| compound | system | method | remark | result |
|---|---|---|---|---|
| oxygen vacancy near the a-Al2O3/a-InGa3Zn2O8 interface | 0.4 Å into the amorphous Al2O3 from interface 2, at a site bonded to 2 Al + 1 Ga + 1 In, Fermi level at the VBM of amorphous InGa3Zn2O8, against O2 molecules | hybrid DFT (HSE06) | one site in one model; a nearby site is lower; a lower state of another sort isn't counted; not checked against measurements | E_f (q = 0) 5.41 eV |
| Ru(CH3C(CH)CHC(CH2)CH3)(EtCp) adsorbed on Ru(10-15) | - | r²SCAN+rVV10//rev-vdW-DF2 | the same calculation in rev-vdW-DF2 missed its lab check | formation energy (reference species: Ru(s), CH4(g), H2(g)) 10.28 eV |
| CH2OH adsorbate on the Mo(110) slab with a pre-existing adlayer of 2.3 Cp rings/nm² | periodic surface cell of 1.75 square nanometres | r²SCAN+rVV10//rev-vdW-DF2 | the same calculation in rev-vdW-DF2 missed its lab check on clean surfaces | E_form (ref. CH4(g), H2O(g), H2(g)) 0.63 eV |
| N vacancy in the near-interface region of a SiO2/Si3N4 heterostructure | 6.2 Å deep in amorphous Si3N4 measured from interface 2, site bonded to 3 Si atoms, Fermi level at its own VBM, N2 molecules as reservoir | DFT (r2SCAN) | one site in one model; includes a wider rearrangement of the stack; not converged with the cell's size; not checked against measurements | E_f (q = +3) 2.95 eV |
| SiH2CH3 adsorbed on the Si-terminated (112) surface of tetragonal WSi2 | - | RPBE//rev-vdW-DF2 | the same calculation in rev-vdW-DF2 missed its lab check; some starts fell apart, so it may be short-lived | E_form (ref. CH4(g), SiH4(g), H2(g)) -0.20 eV |
| oxygen vacancy in amorphous In–Ga–Zn–O (In:Ga:Zn = 1:1:2) | site-averaged, E_F at the CBM, relative to ½O2 | DFT (r2SCAN) | a learned potential made the glass; not checked against measurements; some of its traps are shallow in r2SCAN, and may ionise in a larger cell | E_f (q = 0) 3.64 eV |
| O at an interstitial site in a-InGaZnO4 | at a site where it rests at charge 0 as a peroxide ion, with O bonded to In at 2.15 Å, Ga at 2.20 Å, In at 2.30 Å, and O bonded to Ga at 1.95 Å, Zn at 2.13 Å, Fermi level at the conduction band minimum, against ½O2 | HSE06 (relaxed in HSE06) | a learned potential made the glass; not checked against measurements, and a related check on crystals missed; one site in one model; includes a lasting rearrangement of the glass | E_f (q = -1) 0.85 eV; E_f (q = -2) -0.59 eV |
| CNH_ads on tungsten (110) | - | optB88-vdW//rev-vdW-DF2 | the same calculation in rev-vdW-DF2 missed its lab check | E_form (ref. CH4(g), NH3(g), H2(g)) 0.44 eV |
| O vacancy near the interface of a HfO2 and SiO2 bilayer on Si(001), HfO2 outermost | 2.1 Å into the amorphous SiO2 from interface 2, the first interface of SiO2 with HfO2, at a site bonded to 2 Si, Fermi level at the VBM of Si, against O2 molecules | HISS | one site in one model; includes a wider rearrangement of the stack; not checked against measurements | E_f (q = +2) 5.42 eV |
| SiCl2I adsorbed on the Si-terminated (112) surface of tetragonal MoSi2 | - | r²SCAN+rVV10//rev-vdW-DF2 | the same calculation in rev-vdW-DF2 missed its lab check; some starts fell apart, so it may be short-lived | formation energy relative to HCl(g), SiH4(g), HI(g) and H2(g) -3.68 eV |
| substitutional N at the O site in a-InGaZnO with In:Ga:Zn = 10:1:1 | O site initially coordinated by four In (2.09, 2.15, 2.26, 2.42 Å), Fermi level at the CBM, chemical potentials from ½N2 and ½O2 | DD-PBE0 | a learned potential made the glass; not checked against measurements, and a related check on crystals missed; one site in one model | E_f (q = -1) 3.72 eV |
| CH3CH2CH adsorbate on the silicon-terminated (111) face of TiSi2 in the C54 structure | - | optB88-vdW//rev-vdW-DF2 | the same calculation in rev-vdW-DF2 missed its lab check | formation energy relative to CH4(g) and H2(g) 2.02 eV |
| adsorbed BOC(CH3)(CHC(CH3)(O)) on Ir(211) | - | r²SCAN+rVV10//rev-vdW-DF2 | the same calculation in rev-vdW-DF2 missed its lab check | formation energy relative to BH3(g), H2O(g), CH4(g) and H2(g) 0.97 eV |
| cyclo[C(CH)CHCHCHCH] adsorbed on Rh(211) | - | optB88-vdW//rev-vdW-DF2 | the same calculation in rev-vdW-DF2 missed its lab check | formation energy relative to CH4(g) and H2(g) 5.16 eV |
| Nb(CH2)(CH3)2Cl2 surface species on a NbSi2(10-12) slab with silicon termination | - | optB88-vdW//rev-vdW-DF2 | the same calculation in rev-vdW-DF2 missed its lab check; a bond is so stretched that an adsorbate may be little more than its pieces; some starts fell apart, so it may be short-lived | formation energy relative to Nb(s), CH4(g), HCl(g) and H2(g) -0.86 eV |
| a-In-Ga-O (In:Ga = 1:5) containing an O_i defect | at a site where it rests at charge 0 as a peroxide ion, with O bonded to Ga at 1.88 Å, In at 2.13 Å, and O bonded to Ga at 1.96 Å, Ga at 1.98 Å, Fermi level at the conduction band minimum, against ½O2 | hybrid DFT (HSE06) | a learned potential made the glass; not checked against measurements, and a related check on crystals missed; one site in one model | E_f (q = 0) 0.97 eV; E_f (q = -2) -1.61 eV |
| CoHCl adsorbed on Co(0001) | - | rev-vdW-DF2 | this method missed its lab check | E_f relative to Co(s) and HCl(g) -0.84 eV |
| F dopant at the O site of amorphous Ga-Zn-O with cation ratio Ga:Zn = 1:5 | O site, original bond lengths 1.82 Å (Ga) and 1.94, 2.07, 2.11 Å (Zn), Fermi energy at the CBM, relative to ½F2 and ½O2 | HISS | a learned potential made the glass; not checked against measurements; one site in one model; the ion has left its site, so it's more like an interstitial near a neutral vacancy | E_f (q = -1) 0.33 eV |
| interstitial Cl in amorphous Ga-Zn oxide (Ga:Zn = 1:1) | at a site where it rests at charge -1 as a chloride ion, with Cl bonded to Zn at 2.26 Å, Zn at 2.38 Å, Ga at 2.67 Å, Fermi level at the conduction band minimum, against ½Cl2 | HISS | a learned potential made the glass; not checked against measurements; one site in one model | E_f (q = -1) -1.35 eV |
| CH2_ads on nickel (111) | - | r²SCAN+rVV10//rev-vdW-DF2 | the same calculation in rev-vdW-DF2 missed its lab check | formation energy relative to CH4(g) and H2(g) 0.91 eV |
| SiH3SiH2SiH2 on Ni/Si-terminated NiSi(111) with 2.6 preadsorbed Si atoms per nm² | periodic surface cell of 1.16 square nanometres | optB88-vdW//rev-vdW-DF2 | the same calculation in rev-vdW-DF2 missed its lab check on clean surfaces | formation energy relative to SiH4(g) and H2(g) -0.84 eV; change in E_ads with respect to the pristine surface (positive = less strongly bound) 0.16 eV |
| a-In-Ga-O (In:Ga = 3:1) containing an F_i defect | fluoride when the charge is -1, F bridging In, In and Ga at 2.13, 2.22 and 2.33 Å respectively, Fermi level at the CB minimum, μ_F taken from ½F2 | DD-PBE0 | a learned potential made the glass; not checked against measurements; one site in one model | E_f (q = -1) -3.09 eV |
| F interstitial in 1:2:1 (In:Ga:Zn) amorphous In-Ga-Zn oxide | mean over 3 sites with 1 In + 1 Ga + 1 Zn around the defect's anion, Fermi level at the conduction band minimum, against ½F2 | hybrid DFT (HSE06) | a learned potential made the glass; not checked against measurements | E_f (q = -1) -2.97 eV |
| substitutional F at the O site in a-InGaZnO with In:Ga:Zn = 2:3:1 | mean over 3 sites with 2 In around the defect's anion, Fermi level at the conduction band minimum, against ½F2 and ½O2 | hybrid DFT (HSE06) | a learned potential made the glass; not checked against measurements; some of its traps are shallow in r2SCAN, and may ionise in a larger cell | E_f (q = -1) 0.21 eV |
| interstitial H near the interface of SiO2 on Si0.75Ge0.25(110) strained to Si | 0.6 Å into the Si0.75Ge0.25 from interface 2, bonded to 2 Si at charge +1, bonded to 1 Si at charge -1, Fermi level at the VBM of Si0.75Ge0.25, against H2 molecules | HISS | one site in one model; not checked against measurements | E_f (q = +1) 0.76 eV; E_f (q = 0) 1.55 eV; E_f (q = -1) 2.14 eV |
| Ir(cyclo[C(CHCH3)CHCHCHCH]) adsorbed on Si-terminated IrSi(011) (axes b < a < c) | - | r²SCAN+rVV10//rev-vdW-DF2 | the same calculation in rev-vdW-DF2 missed its lab check | formation energy (reference species: Ir(s), CH4(g), H2(g)) 6.31 eV |
| CH3C(CH3)NCHCH surface species on a NiSi2(111) slab with silicon termination | - | optB88-vdW//rev-vdW-DF2 | the same calculation in rev-vdW-DF2 missed its lab check | E_form (ref. CH4(g), NH3(g), H2(g)) 4.73 eV |
| absorbed moisture (a single H2O, molecular or as two -OH groups) in amorphous indium-gallium-zinc oxide with a metal atom ratio of 2:1:3 | at a site beside a void where it rests at charge 0 as two hydroxyls, with O bonded to Zn at 2.16 Å, In at 2.19 Å, Zn at 2.29 Å, and O bonded to Zn at 2.02 Å, Zn at 2.16 Å, In at 2.16 Å, Fermi level at the conduction band minimum, against water vapour | hybrid DFT (HSE06) | a learned potential made the glass; not checked against measurements, and a related check on crystals missed; without dispersion; one site in one model | E_f (q = 0) -1.54 eV |
| N dopant at the O site of amorphous In-Zn-O with cation ratio In:Zn = 5:1 | site: O, original coordination: 3 In (2.06, 2.13, 2.24 Å), Fermi level: CBM, reference states: ½N2 and ½O2 | DD-PBE0 | a learned potential made the glass; not checked against measurements, and a related check on crystals missed; one site in one model; includes a lasting rearrangement of the glass | E_f (q = +1) 4.47 eV |
| atomic N adsorbate on the TaSi2(10-12) surface with Si termination | - | optB88-vdW//rev-vdW-DF2 | the same calculation in rev-vdW-DF2 missed its lab check; the surface itself rearranges | formation energy relative to NH3(g) and H2(g) -0.68 eV |
| an O vacancy near the interface of Si4O5N2 on Si(001) | 0.6 Å into the amorphous Si4O5N2 from interface 1, at a site bonded to 2 Si, Fermi level at the VBM of Si, against O2 molecules | HISS | one site in one model; not checked against measurements | E_f (q = +2) 6.48 eV; E_f (q = +1) 6.55 eV; E_f (q = 0) 6.20 eV; E_f (q = -1) 7.98 eV; E_f (q = -2) 10.33 eV |
| peroxide-type STH defect (q = +2) in a-In2O3 | location: within a few Å of O (VBM site), original bonds: In 2.09 Å, In 2.15 Å, In 2.25 Å, Fermi level: CBM, reference: defect-free film | DFT (r2SCAN) | a learned potential made the glass; not checked against measurements, and a related check on crystals missed; one site in one model | E_f (q = +2) 1.73 eV |